Calculated properties

According to hybrid DFT (HSE06), an O atom (bonded to 2 Si at 1.66 to 1.68 Å and 1 Hf at 2.71 Å; 2.3 Å into the amorphous SiO2 from the SiO2/HfO2 interface nearest the channel's upper face) in a stack of HfO2/nitrided SiO2 on Si(001) (remark: one small model of the interface) has a ground-state O partial charge from intrinsic atomic orbitals of -0.90 e.
According to hybrid DFT (HSE06), an O atom (bonded to 2 Si at 1.59 to 1.65 Å with an angle of 164°; 1.6 Å from the defect's centre; 0.4 Å into the amorphous SiO2 from the interface) at a Si dangling bond (backed by two Si and one O) (charge +1; 1.0 Å into the Si0.75Ge0.25 from the interface) in a stack of SiO$_2$ on the (001) surface of Si$_{0.75}$Ge$_{0.25}$ constrained in plane to the silicon lattice (remark: one small model of the interface; the alloy is an ordered stand-in) has a ground-state O partial charge from intrinsic atomic orbitals of -0.86 e.
At the hybrid DFT (HSE06) level, an O atom (bonded to 3 Si at 1.75 to 1.78 Å; 1.8 Å from the defect's centre; 4.0 Å into the amorphous SiO2 from the interface at the Si face (0001) of 4H-SiC) at a Si dangling bond (backed by three O) (charge +1; 4.3 Å into the amorphous SiO2 from the interface at the Si face (0001) of 4H-SiC) in a stack of SiO2 on the polar faces of 4H-SiC (remark: one small model of the interface) shows a ground-state O partial charge from intrinsic atomic orbitals of -0.86 e.
According to hybrid DFT (HSE06), an added O atom (bonded to 1 H at 0.96 Å and 1 Si at 1.65 Å with an angle of 114°; 0.3 Å into the amorphous SiO2 from the interface) at a regular Si-Si bond with added H and OH (charge 0; 0.6 Å into the Si from the interface) in a stack of structural model 2 of SiO$_2$ on (001)-oriented Si (remark: one small model of the interface) has a ground-state O partial charge from intrinsic atomic orbitals of -0.85 e.
According to hybrid DFT (HSE06), an O atom (bonded to 1 H at 0.96 Å, 1 Si at 1.71 Å and 1 Hf at 2.24 Å; bonded to the added H; 1.8 Å into the amorphous SiO2 from the interface) at interstitial H (charge +1; 2.3 Å into the amorphous SiO2 from the interface) in a stack of a-HfO$_2$ on a-SiO$_2$ (remark: one small model of the interface; includes a wider rearrangement of the stack; atoms move off their sites) has a ground-state O partial charge from intrinsic atomic orbitals of -0.78 e.
At the hybrid DFT (HSE06) level, an O atom (bonded to 1 Ga at 1.84 Å and 2 In at 2.12 to 2.14 Å; 1.3 Å into the amorphous InGaZnO4 from the interface) in a stack of amorphous SiO2 on amorphous InGaZnO4 (remark: one small model of the interface) shows a ground-state O partial charge from intrinsic atomic orbitals of -0.85 e.
At the hybrid DFT (HSE06) level, an O atom (bonded to 2 Al at 1.70 to 1.73 Å with an angle of 151°; 1.2 Å into the amorphous Al2O3 from the SiO2/Al2O3 interface nearest the channel's upper face) in a stack of Al$_2$O$_3$/SiO$_2$/(001) Si heterostructure (remark: one small model of the interface) shows a ground-state O partial charge from intrinsic atomic orbitals of -0.93 e.
According to hybrid DFT (HSE06), an O atom (bonded to 1 Zn at 1.94 Å and 2 Hf at 2.03 to 2.15 Å; 0.1 Å into the amorphous HfO2 from the interface) in a stack of a-HfO$_2$ on a-In$_3$GaZn$_2$O$_8$ (remark: one small model of the interface) has a ground-state O partial charge from intrinsic atomic orbitals of -0.95 e.